Q: What does r2SCAN+U give for orthorhombic Mo₂O₁₁P₂ [Pnma]?
A: The formation energy per atom is -2.13 eV per atom.

Task: estimate the r2SCAN+rVV10 result for monoclinic As₂In₂ORb₂ [C2/m].
Answer: crystal density 4.98 g/cm3, E_hull (compound itself excluded from the hull) -20 meV atom⁻¹ and E_coh 3.20 eV per atom